DFT-PBE gives tetragonal perovskite BaTiO₃ (under uniaxial strain of -4.5% in the [001] direction, other dimensions fixed) a mean NN distance of 2.102 Å and a first-shell O bond distance (max.) of 2.002 Å.
DFT-PBEsol predicts that GaAs (space group R3̄m, #166) (constrained to the GaP lattice) has a mean NN distance of 2.351 Å and a mean distance between the arsenic site and the 4 closest atoms of 2.361 Å.
DFT (r2SCAN) gives ZrPdTe₂S₂ (space group P2/m, #10) (constrained to the PtPdTe₂S₂ lattice) a mean NN distance of 2.578 Å and a mean distance between the zirconium site and the 6 closest atoms of 2.764 Å.
DFT-PBE gives YScAlN₃ (space group P2₁, #4) (constrained to the YGaAlN₃ lattice) a mean NN distance of 1.955 Å and a mean distance between the scandium site and the 4 closest atoms of 2.062 Å.
PBE+D3(BJ) gives CuTe2Br (space group P21/c) (on the lattice of CuTe2I) a mean NN distance of 2.535 Å and a mean distance between the bromine site and the 2 closest atoms of 2.520 Å.
DFT (r2SCAN) gives PbCu₂ (space group I4/mmm, #139) (constrained to the MgCu₂ lattice) a mean NN distance of 2.521 Å and a mean distance between the lead site and the 14 closest atoms of 2.834 Å.
DFT-PBEsol gives WMoRuO₉ (space group P4mm, #99) (remark: doubtful) a mean NN distance of 1.881 Å, a smallest first-neighbour distance of oxygen of 1.861 Å and a first-shell O bond distance (max.) of 1.911 Å.
rVV10 predicts that CdSnO₂ (space group Cmc2₁, #36) (constrained to the PbSnO₂ lattice) has a mean NN distance of 2.188 Å and a mean distance between the cadmium site and the 4 closest atoms of 2.414 Å.
DFT-PBE predicts that AuAg2Sn (space group Amm2) (on the lattice of AuCu2Sn) has a mean NN distance of 2.757 Å and a mean distance between the silver site and the 12 closest atoms of 2.864 Å.
DFT-PBEsol predicts that NbMo₃As₄ (space group Pm, #6) (+1% equibiaxial strain in (001), other strain components zero) has a mean NN distance of 2.539 Å, a smallest first-neighbour distance of arsenic of 2.509 Å and a first-shell As bond distance (max.) of 3.031 Å.
DFT-PBEsol predicts that KLaO₂ (space group R3̄m, #166) (constrained to the KGdO₂ lattice) has a mean NN distance of 2.465 Å and a mean distance between the lanthanum site and the 6 closest atoms of 2.379 Å.
DFT-PBE gives an ultrathin sheet of Bi₂STe₂ a mean NN distance of 2.994 Å, an out-of-plane distance between the outermost atoms of 7.301 Å, a lattice parameter along the a axis of 4.307 Å and a mean first-shell distance ⟨R⟩ for the Bi site of 3.039 Å.